crystal	space group	functional	result
Y-Mg-Pd compound Y5Mg4Pd	P4/mmm	r2SCAN	partial DOS of Y 4d states at E_F per eV and Y atom 1.05; partial DOS of Pd 4d states at E_F per eV and Pd atom 0.14
Li2MgRuO4	P2/m	r2SCAN	V/N 9.2 A^3/atom
Ba3In2O5F2	I4/mmm	r2SCAN	electron effective mass in the ab plane 0.28 m₀; m_e*[001] 1.0 m₀
cesium barium antimonide CsBaSb	P4/nmm	r²SCAN+rVV10	formation energy from the elements -0.97 eV/atom
RbMg(CO3)F	P-62m	r2SCAN	2p orbital population per F atom (occupied states) 5.9; occupied F 2p band center relative to the valence band maximum -3.14 eV
ZrMn2BC	Cmcm	r2SCAN	mean atomic spin moment of manganese including its induced spin density 1.84 Bohr magnetons
Sc3C2Sb	P6_3/mmc	r2SCAN	3d orbital population per Sc atom (occupied states) 1.7; 2p orbital population per C atom (occupied states) 3.5; carbon 2p band centre (filled states only, Fermi level at zero) -1.11 eV; 5s orbital population per Sb atom (occupied states) 1.7; antimony 5s band centre (filled states only, Fermi level at zero) -9.20 eV; 5p orbital population per Sb atom (occupied states) 3.5
V-Cr-Mn compound V4CrMn	P4/mmm	r2SCAN	V/N 12.4 A^3/atom